Simulation summary

Compound  Space group  Theory  Cell volume per atom [A^3/atom]
AlZrIn$_6$  P4/mmm  PET-MAD-S 1.6 (machine-learned potential)  23
Ba$_2$Ca$_3$Bi$_2$O$_2$  P$\bar{4}$m2  r2SCAN  29